PBEsol predicts that a (10-10) thin film of La3IrNi2Zn3 (film thickness ~12 Å, plane indexed on the ordered lattice, Sm replacing the outermost La atoms) has a density of states within about 0.2 eV of the Fermi energy of 1.570 states/eV per atom, an electron spin polarization in an energy window around EF of 67.61 % and a maximum site-projected spin moment of 5.643 μB.
PBEsol predicts that a (110) film of Ir5CoAl4 (about 8 Å thick, with Rh for the outermost Co) has a density of states within about 0.2 eV of the Fermi energy of 0.733 states/eV per atom, an electron spin polarization in an energy window around EF of -7.49 % and a maximum site-projected spin moment of 1.881 μB.
MVS gives the (0001) facet of PuCl3 in P63/m (4.2 Å thick) (remark: doubtful) a density of states within about 0.2 eV of the Fermi energy of 0.615 states/eV per atom and an electron spin polarization in an energy window around EF of 100 %.
PBEsol predicts that a (001) thin film of Au5Zn2Ga2 (thickness ≈ 10 Å, indices referred to the ordered cell) (remark: doubtful) has a density of states within about 0.2 eV of the Fermi energy of 0.266 states/eV per atom.
rev-vdW-DF2 predicts that a 2D sheet of Hf3TaS2Se6 in P2/m (number of layers: 1) (remark: doubtful) has a density of states within about 0.2 eV of the Fermi energy of 0.384 states/eV per atom.
HSE06 predicts that the (11-20) surface of Sc2InSe in R-3m (3.6 Å film) has a density of states within about 0.2 eV of the Fermi energy of 0.565 states/eV per atom.
r2SCAN predicts that AgSn5 in Cmmm has a density of states within about 0.2 eV of the Fermi energy of 0.466 states/eV per atom.
HSE06 gives rhombohedral LaNiO3 a density of states within about 0.2 eV of the Fermi energy of 0.229 states/eV per atom.
r²SCAN+rVV10 gives the (001) facet of Nb2Mo in I4/mmm (14.6 Å thick) a density of states within about 0.2 eV of the Fermi energy of 0.909 states/eV per atom.
HSE06 predicts that a (10-10) thin film of Zr8NO2 (film thickness ~12 Å, plane indexed on the ordered lattice, C replacing the outermost O atoms) has a density of states within about 0.2 eV of the Fermi energy of 0.457 states/eV per atom.
r2SCAN gives a (0001) film of Mg4PdZn2 (about 7 Å thick (on the ordered crystal's own axes)) a density of states within about 0.2 eV of the Fermi energy of 0.348 states/eV per atom.
r²SCAN+rVV10+SOC predicts that ScPt4Al3 in R-3m has a density of states within about 0.2 eV of the Fermi energy of 0.293 states/eV per atom.
HSE06 predicts that the (001) facet of HfTi4C2N3 in C2/m (14.5 Å thick) has a density of states within about 0.2 eV of the Fermi energy of 0.236 states/eV per atom.
PBEsol predicts that the (100) facet of NbCo5 in Cmmm (3.6 Å thick) has a density of states within about 0.2 eV of the Fermi energy of 1.507 states/eV per atom, an electron spin polarization in an energy window around EF of -41.08 % and a maximum site-projected spin moment of 1.494 μB.
LDA gives a (0001) film of Ag3Sn (about 7 Å thick, with Pb for the outermost Sn) (remark: doubtful) a density of states within about 0.2 eV of the Fermi energy of 0.416 states/eV per atom.
WC predicts that ScPd5Ag2 in I4/mmm (remark: doubtful) has a density of states within about 0.2 eV of the Fermi energy of 0.536 states/eV per atom.